Q: What does r2SCAN+rVV10 give for I2 N2 Sn1 [C2/m]?
A: The closest N–N contact distance is 1.09 Å and the minimum Sn–I interatomic distance is 3.18 Å.